Computed values

At the DFT (PBEsol) level, hexagonal MoRh₆W in P6̄m2 shows a polycrystalline P-wave velocity of 6.219 km s⁻¹, a polycrystalline transverse sound velocity of 3.397 km s⁻¹ and an elastic Debye temperature θD of 470.0 K.
At the HSE06 hybrid DFT level, monoclinic HfN₆Y₄Zr in C2/m shows a polycrystalline P-wave velocity of 7.467 km s⁻¹, a polycrystalline transverse sound velocity of 4.575 km s⁻¹ and an elastic Debye temperature θD of 633.4 K.
According to HISS, MnSTe in F-43m has a polycrystalline P-wave velocity of 4.746 km s⁻¹, a polycrystalline transverse sound velocity of 2.772 km s⁻¹ and an elastic Debye temperature θD of 347.0 K.
At the PET-OMat-S (machine-learned potential) level, cubic BaInPt₄ in F4̄3m shows a polycrystalline P-wave velocity of 3.394 km s⁻¹, a polycrystalline transverse sound velocity of 1.514 km s⁻¹ and an elastic Debye temperature θD of 186.5 K.